Computed values

At the r2SCAN level, an In atom (bonded to 6 O; to 5 O without the defect; 3.77 Å from the defect) at an O vacancy holding one H (charge -1; as H on metal; the missing O was bonded to 2 In, 1 Ga and 1 Zn; nearest metals In at 1.6 Å, In at 2.0 Å, Zn at 2.2 Å, Ga at 3.3 Å and Ga at 3.4 Å) in amorphous-phase InGaZnO<sub>4</sub> (remark: such values missed their lab check, which had only other elements; a learned potential made the glass; metals trap two of the electrons, and in HSE06 such forms are almost never as stable as charge +1) shows an indium-115 quadrupolar coupling C_Q of 274 MHz and an EFG asymmetry parameter η of 0.29.